r2SCAN+rVV10 gives the reaction Sr-O + HF → Sr-F + H-O of one molecule with one Sr-O bond in amorphous phase of SrTiO3 (strontium–oxygen bond of 2.66 Å taken as representative, attacked strontium with 6 O neighbours, leaving oxygen bonded to 1 Ti and 3 Sr at 96°, 98° and 107° to the bond, in the product) (remark: a learned potential made the glass; other bonds change too; the molecule falls apart with no barrier) a Bader atomic charge Q of the attacked strontium centre of 1.63 e, a Bader charge on the leaving O atom of -1.31 e, a q_Bader(F of the molecule) of -0.86 e and a partial charge (Bader) on the transferred H of 0.63 e.